DFT results

* monoclinic Ga3 In2 P3 Sb2 (Cm), neutral antimony on the gallium site (next to 4 P), 30 atoms per supercell, pure elements as reference: MACE-MPA-0 (machine-learned potential) defect formation energy 1.2 eV
* tetragonal In1 La1 Pd6 (P4/mmm), neutral palladium monovacancy (next to 4 La and 8 Pd), 32 atoms per supercell, pure elements as reference: r²SCAN defect formation energy 1.1 eV